DFT results

Crystal  Symmetry  Theory  Remark  ΔH_mix relative to Zr2O2STe (P21) and Hf2O2STe (P21) [meV/atom]
ordered Hf0.5Zr1.5O2STe  #1  r2SCAN  doubtful: it includes the strain energy of another functional's geometry  -1.247